| compound | space group | method | colour CIELAB (L*) | colour CIELAB (a*) | colour CIELAB (b*) | colour CIELAB (C*) |
|---|---|---|---|---|---|---|
| La5As4S | Immm | r2SCAN+rVV10 | 63 | 2 | 2 | 2 |